{"compound": "BaPt2Al2", "space_group": "I4/mmm, #139", "method": "OFR2", "density of states within about 0.2 eV of the Fermi level [states/eV per atom]": 0.440}